DFT results

Formula  System  Method  Remark  Bond distance R_O–O [angstrom]  ω_max of the defect (harmonic, host fixed) [cm^-1]  Average net Bader charge on that O [e]
interstitial O2 in low-density a-InGaZnO4 (5.24 g/cm³)  charge -1, as a superoxide ion, with O bonded to Ga at 2.19 Å, and O bonded to In at 2.53 Å  r2SCAN  a learned potential made the glass  1.327  1169  -0.43